triclinic C10H7Cl2NO (P-1) | HSE06 | computed E_g^dir 3.36 eV | computed fundamental gap including spin–orbit effects 3.31 eV
CsMnTe2 (C2/m) | HSE06 | computed E_g^dir 0.95 eV | computed fundamental gap including spin–orbit effects 0.25 eV